## Li2ThSnSe4 in P2/m
PBEsol results
bulk elastic modulus: 40 GPa

## Cd2SeS in P-4m2
LDA results
remark: doubtful: it includes the strain energy of another functional's geometry
formation energy referenced to the F-43m phases of CdS and CdSe: 5.779 meV/atom

## ordered Y<sub>2</sub>Si<sub>0.5</sub>Ge<sub>0.5</sub>S in I-4m2, no. 119
r2SCAN results
volume per atom: 23.4 Å^3/atom

## BiLuO3 in R3c
PBEsol results
calculated direct band gap: 3.182 eV

## Al<sub>2</sub>AuNb in P4/mmm, no. 123
MS0 results
formation energy from the elements: -0.41 eV atom⁻¹

## TaWV2S8 in Pmm2, +1.6% biaxial strain in the (010) plane
HSEsol results
total magnetic moment per atom: 0.24 μB/atom

## Ca<sub>3</sub>PbS<sub>4</sub> in P4/mmm, no. 123
PET-OMat-S (machine-learned potential) results
formation energy from the elements: -1.74 eV atom⁻¹

## AsLaS<sub>2</sub> in Cm, no. 8
r2SCAN results
lowest q = 0 optical phonon frequency ν<sub>opt</sub> (minus sign if imaginary): 50.56 1/cm

## ordered Ba<sub>0.75</sub>Sr<sub>0.25</sub>C<sub>2</sub> in C2, no. 5, +1.8% shear strain between [100] and [010]
r2SCAN results
total energy per atom referenced to zero strain: 0.654 meV/atom
τ<sub>shear</sub>: 0.518 GPa

## CdPbSTe in R3m, no. 160
HSE06 results
formation energy from the elements: -0.49 eV atom⁻¹

## Li2Ge in Cmcm
LDA results
formation energy from the elements: -0.37 eV atom⁻¹

## Cr<sub>2</sub>Fe<sub>6</sub>MoSi<sub>3</sub> in Immm, no. 71
optPBE-vdW results
total magnetic moment per atom: 0.48 μB/atom

## CoFe<sub>2</sub>Pt<sub>3</sub> in P2/m, no. 10
PBEsol+SOC results
density of electronic states g(E) within roughly 0.2 eV on either side of the Fermi level: 0.910 states/eV per atom
largest on-site spin moment: 2.962 μ_B
maximum on-site orbital magnetic moment (absolute value): 0.079 μ_B

## CrAs<sub>2</sub> (chromium diarsenide) in C2/m, no. 12
OFR2 results
calculated band gap: 0.00 eV

## Y2LuCd3 in P-3m1
PET-OMat-S (machine-learned potential) results
G<sub>Hill</sub>: 27.15 GPa
Hill-averaged Young's modulus: 70.16 GPa
frequency of the highest optical mode at Γ in the computed cell: 135.0 1/cm
formation energy referenced to the Pm-3m phases of YCd and LuCd: 0.685 meV/atom
Voigt-Reuss-Hill Poisson ratio ν<sub>VRH</sub>: 0.292
polycrystalline longitudinal sound velocity: 3.537 km/s

## LiNa<sub>2</sub>S<sub>4</sub>Sb in P-42m, no. 111
PBEsol results
G<sub>Hill</sub>: 4.15 GPa
Hill-averaged Young's modulus: 10.70 GPa
elastic stiffness constant C<sub>11</sub>: 20.94 GPa
elastic stiffness constant C<sub>12</sub>: 2.66 GPa
elastic stiffness constant C<sub>13</sub>: 2.24 GPa

## Br<sub>5</sub>GaNa<sub>4</sub> in I4/m, no. 87
r2SCAN0 results
volume per atom: 27.3 Å^3/atom

## CSi<sub>4</sub> in I-4m2, no. 119
HSE06 results
calculated band gap: 0.00 eV
lab value: Si0.8C0.2 (alloy, amorphous): band gap 2.0 eV (film, plasma-deposited from SiH4 and C2H4)

## Al<sub>4</sub>IrMo<sub>2</sub>Ru<sub>5</sub> in I4/mmm, no. 139
HSE06 results
volume per atom: 13.5 Å^3/atom

## La<sub>2</sub>O<sub>5</sub>Se in Aem2, no. 39, at 8 GPa
PBEsol results
volume per atom: 14.8 Å^3/atom

## AlCsF<sub>6</sub>Zn in P312, no. 149
r2SCAN+SOC results
volume per atom: 16.9 Å^3/atom

## Al<sub>2</sub>Ga<sub>2</sub>N<sub>3</sub>P in P3m1, no. 156, on the lattice of In2Al2N3P
r2SCAN results
calculated band gap: 0.00 eV

## BaCaMg in I4mm, no. 107, -1% biaxial strain in the (110) plane
WC results
remark: doubtful: it relaxed to a cell whose proportions differ from the given one's by over 8%
density of electronic states g(E) within roughly 0.2 eV on either side of the Fermi level: 0.904 states/eV per atom
Fermi velocity averaged over the Fermi surface: 3.704 10⁵ m/s
total energy per atom referenced to zero strain: 1.315 meV/atom
average in-plane stress (tensile positive): -0.503 GPa

## TiCuAl in P63/mmc
EAM (force field) results
remark: doubtful: it relaxed to a cell whose proportions differ from the given one's by over 8%
bulk elastic modulus: 57 GPa

## CaMgO<sub>6</sub>Ti<sub>2</sub> in R3, no. 146
PBEsol results
calculated band gap: 3.57 eV

## gamma-TiCu in P4/nmm, -1.2% biaxial strain in the (100) plane
r2SCAN+D3(BJ)-ATM results
density of electronic states g(E) within roughly 0.2 eV on either side of the Fermi level: 0.564 states/eV per atom
Fermi velocity averaged over the Fermi surface: 3.996 10⁵ m/s
total energy per atom referenced to zero strain: 2.448 meV/atom
average in-plane stress (tensile positive): -2.434 GPa

## Nb<sub>4</sub>W in R-3m, no. 166
r2SCAN results
lowest q = 0 optical phonon frequency ν<sub>opt</sub> (minus sign if imaginary): 144.2 1/cm

## Rb3CdH5 in I4/mcm, +0.8% biaxial strain in the (001) plane
r2SCAN+D4 results
average electronic part of the relative permittivity: 2.891
orientationally averaged refractive index in the long-wavelength limit: 1.700
linear birefringence (e-ray index minus o-ray index): 0.023

## BaCa3Te4 in P4/mmm, at 2 GPa
HSE06 results
unit cell dimension a: 4.591 Å
lattice constant c: 12.86 Å
theoretical density: 4.703 g cm⁻³
average nearest-neighbor distance: 3.144 Å
average distance from the Te site to its 6 nearest neighbors: 3.236 Å

## AlGaS<sub>3</sub> in Cc, no. 9
r2SCAN results
Debye temperature Θ<sub>D</sub> from the average sound velocity: 350.9 K

## In3GaP3As in Cm
MACE-MPA-0 (machine-learned potential) results
formation energy from the elements: -0.26 eV atom⁻¹

## ordered Mg<sub>0.25</sub>Hg<sub>0.75</sub>Se<sub>0.25</sub>Te<sub>0.75</sub> in Cm, no. 8
r2SCAN results
frequency of the highest optical mode at Γ in the computed cell: 260.4 1/cm